{"formula": "aqueous cleavage of the Si-O bond of Si(OH)3-OAs(OH)2 (a cluster model of arsenic-doped oxide) by water (helped by H3PO4)", "case": "associative attack at 1 molar etchant, with 3 more water molecules included explicitly", "xc": "PBE0-D3(BJ)/SMD//B3LYP-D4", "remark": "this method missed its lab check; the change with temperature is unreliable", "log10(k_Eyring/s⁻¹) per bond at 80 °C with 1 mol/L etchant": 0.9, "log10(k_Eyring/s⁻¹) per bond at 160 °C with 1 mol/L etchant": 0.9}
{"formula": "HF2⁻-mediated Si–O bond scission in the SiO2 model cluster Si(OSiH3)F2-OSiH3 in water", "case": "associative attack at 1 molar etchant, with 3 more water molecules included explicitly", "xc": "PBE0-D3(BJ)/SMD//B3LYP-D4", "remark": "this method missed its lab check; the change with temperature is unreliable", "log10(k_Eyring/s⁻¹) per bond at 80 °C with 1 mol/L etchant": 5.3}
{"formula": "reaction in water in which HO2⁻ oxidizes the Si-H bond of Si(GeH3)3-H (a molecular model of SiGe)", "case": "stepwise oxidation mechanism, 3 additional explicit waters, etchant concentration 1 mol/L", "xc": "ωB97M-V/C-PCM//B3LYP-D4", "remark": "this method missed its lab check; the change with temperature is unreliable; probably too high, as this functional overestimates saddles with a long O-O bond", "log10(k_Eyring/s⁻¹) per bond at 80 °C with 1 mol/L etchant": -1.3}
{"formula": "H3PO4-induced Si–O scission of Si(NH2)2(OH)-OSiH3 (SiON cluster model) in water", "case": "associative attack at 1 molar etchant, with 3 more water molecules included explicitly", "xc": "LC-ωPBE-D3(BJ)/SMD//B3LYP-D4", "remark": "this method missed its lab check; the change with temperature is unreliable; probably overstates the barrier, as another protonated group would leave first; a lower path may exist", "log10(k_Eyring/s⁻¹) per bond at 80 °C with 1 mol/L etchant": 1.6, "log10(k_Eyring/s⁻¹) per bond at 160 °C with 1 mol/L etchant": 3.7}
{"formula": "F⁻-induced Si–O bond scission in the SiO2 model cluster Si(OSiH3)2F-OSiH3 in water", "case": "associative attack at 1 molar etchant, with 3 more water molecules included explicitly", "xc": "r2SCAN-D4/SMD//B3LYP-D4", "remark": "this method missed its lab check; the change with temperature is unreliable", "log10(k_Eyring/s⁻¹) per bond at 80 °C with 1 mol/L etchant": 1.9}
{"formula": "Ge–N bond cleavage in Ge(OH)3-NH2 (a cluster model of the oxidized germanium nitride surface) by F⁻ in aqueous solution", "case": "associative attack at 1 molar etchant, with 3 more water molecules included explicitly", "xc": "PBE0-D3(BJ)/SMD//B3LYP-D4", "remark": "this method missed its lab check; the change with temperature is unreliable", "log10(k_Eyring/s⁻¹) per bond at 80 °C with 1 mol/L etchant": 5.7}
{"formula": "Br2-induced oxidation in water of the Ga–P linkage in a GaCl2(H2O)–PH2 cluster representing GaP", "case": "stepwise oxidation mechanism, 3 additional explicit waters, etchant concentration 1 mol/L", "xc": "LC-ωPBE-D3(BJ)/SMD//B3LYP-D4", "remark": "this method missed its lab check; the change with temperature is unreliable; the metal has fewer neighbors than in many solids, so may react far more easily than its film; the metal may hold too few waters; ωB97M-V's barriers on metals are below measured ones", "log10(k_Eyring/s⁻¹) per bond at 80 °C with 1 mol/L etchant": 6.1}
{"formula": "the aqueous cleavage of the Si-O bond of SiH2(OSiH3)-OSiH3 (a cluster model of hydrogen silsesquioxane) by water", "case": "3 further explicit waters, in pure water, associative path", "xc": "r2SCAN-D4/SMD//B3LYP-D4", "remark": "this method missed its lab check; the change with temperature is unreliable", "log₁₀(k_TST/s⁻¹) per bond (pure H₂O, 80 °C)": 2.2, "log₁₀(k_TST/s⁻¹) per bond (pure H₂O, 160 °C)": 2.6}
{"formula": "the aqueous oxidation of the Si-Ge bond of Si(OH)3-GeH3 (a cluster model of SiGe) by HO2⁻", "case": "3 further explicit waters, etchant at 1 mol/L, multistep oxidation", "xc": "ωB97M-V/C-PCM//B3LYP-D4", "remark": "this method missed its lab check; the change with temperature is unreliable; ωB97M-V's barriers for Ge and SiGe are far above those from measured etch rates", "log10(k_Eyring/s⁻¹) per bond at 80 °C with 1 mol/L etchant": 6.8}
{"formula": "Ge-O bond-breaking step in wet etching of GeO2 (modeled by the Ge(OGeH3)(OH)2-OGeH3 cluster) by liquid water", "case": "microsolvated by 3 additional waters, in pure water, associative channel", "xc": "PBE0-D3(BJ)/SMD//B3LYP-D4", "remark": "this method missed its lab check; the change with temperature is unreliable", "log₁₀(k_TST/s⁻¹) per bond (pure H₂O, 80 °C)": 2.2, "log₁₀(k_TST/s⁻¹) per bond (pure H₂O, 160 °C)": 2.3}
{"formula": "HF2⁻-mediated Ge–Si bond scission in the SiGe model cluster GeH2(OH)-SiH3 in water", "case": "direct mechanism with no adduct intermediate, 3 additional explicit waters, etchant concentration 1 mol/L", "xc": "r2SCAN-D4/SMD//B3LYP-D4", "remark": "this method missed its lab check; the change with temperature is unreliable; ωB97M-V's barriers for Ge and SiGe are far above those from measured etch rates", "log10(k_Eyring/s⁻¹) per bond at 80 °C with 1 mol/L etchant": -9.0}
{"formula": "aqueous reaction of HF2⁻ and NH4⁺ with Si(NHSiH3)2F-NHSiH3 (a model cluster for Si3N4) that breaks the Si–N bond", "case": "associative mechanism, 3 additional explicit waters, preformed etchant complex at 1 mol/L", "xc": "PBE0-D3(BJ)/SMD//B3LYP-D4", "remark": "this method missed its lab check; the change with temperature is unreliable; ωB97M-V's Si-N barriers are far below those from measured etch rates", "log10 of the per-bond transition state theory rate in s⁻¹ at 80 °C with 1 M preformed etchant complex": 3.6}
{"formula": "the aqueous cleavage of the Si-N bond of SiH2(NH2)-NHSiH3 (a cluster model of hydrogen-rich nitride or polysilazane) by OH⁻", "case": "3 further explicit waters, etchant at 1 mol/L, associative path", "xc": "r2SCAN-D4/SMD//B3LYP-D4", "remark": "this method missed its lab check; the change with temperature is unreliable; ωB97M-V's Si-N barriers are far below those from measured etch rates", "log10(k_Eyring/s⁻¹) per bond at 80 °C with 1 mol/L etchant": 4.6}
{"formula": "OH⁻-mediated W–O bond scission in the WO3 model cluster WO2(OH)-OWO2OH in water", "case": "no further explicit waters, etchant at 1 mol/L, hydrolysis", "xc": "r2SCAN-D4/SMD//B3LYP-D4", "remark": "this method missed its lab check; the change with temperature is unreliable; the metal has fewer neighbors than in many solids, so may react far more easily than its film; the metal may hold too few waters; with so few waters the separated reactants lie too high, so the etchant seems too reactive; ωB97M-V's barriers on metals are below measured ones; forms with a further bridge, which can be much lower, were left out", "log10(k_Eyring/s⁻¹) per bond at 80 °C with 1 mol/L etchant": 10.0}
{"formula": "the aqueous cleavage of the Si-Si bond of SiHF2-SiH3 (a cluster model of silicon) by HF", "case": "3 further explicit waters, etchant at 1 mol/L, associative path", "xc": "DLPNO-CCSD(T)/CBS//B3LYP-D4 plus ωB97M-V/SMD solvation", "remark": "this method missed its lab check; the change with temperature is unreliable", "log10(k_Eyring/s⁻¹) per bond at 80 °C with 1 mol/L etchant": -1.0}
{"formula": "aqueous oxidation of the Ge-Ge bond of GeH(GeH3)(SiH3)-GeH3 (a cluster model of SiGe) by HO2⁻", "case": "oxidation by a one-step mechanism, 1 mol dm⁻³ etchant, 3 explicit water molecules added", "xc": "r2SCAN-D4/SMD//B3LYP-D4", "remark": "this method missed its lab check; the change with temperature is unreliable; ωB97M-V's barriers for Ge and SiGe are far above those from measured etch rates", "log10(k_Eyring/s⁻¹) per bond at 80 °C with 1 mol/L etchant": -0.2}
{"formula": "Ge–Ge bond cleavage in the SiGe cluster model GeH(SiH3)2-GeH3 by OH⁻ in aqueous solution", "case": "direct mechanism with no adduct intermediate, 3 additional explicit waters, etchant concentration 1 mol/L", "xc": "PBE0-D3(BJ)/SMD//B3LYP-D4", "remark": "this method missed its lab check; the change with temperature is unreliable; ωB97M-V's barriers for Ge and SiGe are far above those from measured etch rates", "log10(k_Eyring/s⁻¹) per bond at 80 °C with 1 mol/L etchant": -5.5}
{"formula": "OH⁻-mediated Si–N bond scission in the SiCN model cluster Si(OH)3-NHCH3 in water", "case": "associative attack at 1 molar etchant, with 3 more water molecules included explicitly", "xc": "PBE0-D3(BJ)/SMD//B3LYP-D4", "remark": "this method missed its lab check; the change with temperature is unreliable; ωB97M-V's Si-N barriers are far below those from measured etch rates", "log10(k_Eyring/s⁻¹) per bond at 80 °C with 1 mol/L etchant": 4.3}
{"formula": "H3PO4-promoted Si–N bond cleavage by H2O in aqueous solution at a SiF-NH corner of the silicon nitride model cage Si4(NH)6 (H on the other corners)", "case": "associative attack at 1 molar etchant, with 3 more water molecules included explicitly", "xc": "ωB97M-V/C-PCM//B3LYP-D4", "remark": "this method missed its lab check; the change with temperature is unreliable; ωB97M-V's Si-N barriers are far below those from measured etch rates", "log10(k_Eyring/s⁻¹) per bond at 80 °C with 1 mol/L etchant": 6.4, "log10(k_Eyring/s⁻¹) per bond at 160 °C with 1 mol/L etchant": 6.0}
{"formula": "the aqueous cleavage of the Si-H bond of SiH(SiH3)2-H (a cluster model of silicon) by HF2⁻", "case": "no further explicit waters, etchant at 1 mol/L, associative path", "xc": "DLPNO-CCSD(T)/CBS//B3LYP-D4 plus ωB97M-V/SMD solvation", "remark": "this method missed its lab check; the change with temperature is unreliable; with so few waters the separated reactants lie too high, so the etchant seems too reactive", "log10(k_Eyring/s⁻¹) per bond at 80 °C with 1 mol/L etchant": 0.2}
{"formula": "oxidation of the Si–Si bond in the silicon cluster model Si(SiH3)F2-SiH3 by HO2⁻ in aqueous solution", "case": "stepwise oxidation mechanism, 3 additional explicit waters, etchant concentration 1 mol/L", "xc": "DLPNO-CCSD(T)/CBS//B3LYP-D4 plus ωB97M-V/SMD solvation", "remark": "this method missed its lab check; the change with temperature is unreliable", "log10(k_Eyring/s⁻¹) per bond at 80 °C with 1 mol/L etchant": 7.5}
{"formula": "the aqueous cleavage of the Si-O bond of Si(OSiH3)2(CH3)-OSiH3 (a cluster model of a low-k organosilicate) by water (helped by HF)", "case": "3 further explicit waters, etchant at 1 mol/L, direct path with no adduct", "xc": "LC-ωPBE-D3(BJ)/SMD//B3LYP-D4", "remark": "this method missed its lab check; the change with temperature is unreliable", "log10(k_Eyring/s⁻¹) per bond at 80 °C with 1 mol/L etchant": -3.8}
{"formula": "HCl-mediated Ge–O bond scission in the GeO2 model cluster Ge(OH)3-OGeH3 in water", "case": "associative mechanism, 3 additional explicit waters, preformed etchant complex at 1 mol/L", "xc": "LC-ωPBE-D3(BJ)/SMD//B3LYP-D4", "remark": "this method missed its lab check; the change with temperature is unreliable", "log10 of the per-bond transition state theory rate in s⁻¹ at 80 °C with 1 M preformed etchant complex": 6.6}
{"formula": "Si-N cleavage reaction in silicon nitride wet etching by aqueous OH⁻ (model cluster Si(NH2)2F-NHSiH3)", "case": "no further explicit waters, etchant at 1 mol/L, associative path", "xc": "r2SCAN-D4/SMD//B3LYP-D4", "remark": "this method missed its lab check; the change with temperature is unreliable; with so few waters the separated reactants lie too high, so the etchant seems too reactive; ωB97M-V's Si-N barriers are far below those from measured etch rates", "log10(k_Eyring/s⁻¹) per bond at 80 °C with 1 mol/L etchant": 3.3}